LiH in R-3m, Mn-for-Li substitution (MnLi), biaxial ε<sub>∥</sub> = -2.4% on (111), doping level 1/27
functional: GGA-PBEsol
lattice parameter a: 2.747 Å
mean distance between the dopant and its 6 nearest neighbours: 1.711 Å
change in average atomic volume: -0.634 %

InGaO<sub>3</sub> in R3c, Ge-for-Ga substitution (GeGa), 1/8 substitution
functional: r²SCAN
lattice parameter a: 5.283 Å
unit-cell parameter c: 13.84 Å
mean distance between the dopant and its 6 nearest neighbours: 1.945 Å
change in average atomic volume: 0.848 %

ordered Si<sub>0.5</sub>Ge<sub>0.375</sub>Sn<sub>0.125</sub> in P3m1, As-for-Ge substitution (AsGe) (site 1 of 3), 1/12 substitution
functional: r²SCAN
lattice parameter a: 3.998 Å
unit-cell parameter c: 13.12 Å
mean distance between the dopant and its 4 nearest neighbours: 2.486 Å
change in average atomic volume: 0.152 %

ZrWS<sub>2</sub> in Pmm2, Se-for-S substitution (SeS) (next to 4 W and 2 Zr), x_Se = 25%
functional: GGA-PBE
lattice parameter a: 3.342 Å
b-axis length: 3.438 Å
unit-cell parameter c: 5.793 Å
mean distance between the dopant and its 6 nearest neighbours: 2.606 Å
change in average atomic volume: 3.623 %